At the DFT (r2SCAN) level, T′-La2O4Pd in #139 (species: H2O) shows an energy given off on taking up H2O of 1.31 eV per molecule and a mass that the first step takes up as H2O of 2.0 %.
At the DFT (r2SCAN) level, orthorhombic AlScZn11 in #44 (species: H2O) shows an energy given off on taking up H2O of 3.25 eV per molecule and a mass that the first step takes up as H2O of 1.5 %.
According to DFT (r2SCAN), tetragonal Al4Fe5Si in #123 (species: H2O) has an energy given off on taking up H2O of 2.95 eV per molecule and a mass that the first step takes up as H2O of 7.9 %.